Simulation summary

We ran DFT (r2SCAN) on Pb$_2$TiVO$_6$ (No. 107) and found that its net moment is 0.0 μB per atom.

When Y$_2$Rh$_2$Sn (No. 127) is calculated with DFT (r2SCAN), the density is 7.96 g/cm³, the energy above competing phases is 81 meV/atom, the cohesive energy is 5.31 eV/atom and the states at Fermi level is 0.75 per eV per atom.

When the (110) surface of ZrB12 (Fm-3m) is calculated with DFT (r2SCAN) (remark: perhaps lowered by a distortion), the surface energy is 2.6 J/m².

When half-Heusler LiAlGe (temperature: 300, mass of: Li, mass: 1.0) is calculated with Boltzmann equation in the hybrid HSE06, with Li's mass set to 1, the mean lattice thermal conductivity at 300 K by the Boltzmann equation in HSE06, with one element's mass changed is 29.72 W/(m K), the lattice thermal conductivity in its best direction at 300 K by the Boltzmann equation in HSE06, with one element's mass changed is 29.72 W/(m K), the lattice thermal conductivity in its worst direction at 300 K by the Boltzmann equation in HSE06, with one element's mass changed is 29.72 W/(m K), the ratio of the best direction's lattice thermal conductivity to the worst's at 300 K by the Boltzmann equation in HSE06, with one element's mass changed is 1.00, the mean lattice thermal conductivity with one isotope of each element at 300 K by the Boltzmann equation in HSE06, with one element's mass changed is 32.20 W/(m K) and the mean width of the phonons, as a share of their frequency, at 300 K by the Boltzmann equation in HSE06, with one element's mass changed is 0.71 %.

When LiCaZn$_{12}$ (No. 226) is calculated with DFT (LDA), the volume is 14 Å³ per atom.

When LaCo$_3$O$_6$ (No. 63) is calculated with DFT (r2SCAN), the density is 5.94 g/cm³, the energy above competing phases is -16 meV/atom and the cohesive energy is 5.48 eV/atom.

We ran DFT (r2SCAN) on CaSc$_4$O$_6$ (No. 12) and found that its volume is 12 Å³ per atom.

We ran DFT (r2SCAN) on Sc$_3$P$_2$S (No. 194) and found that its bulk modulus is 102 GPa.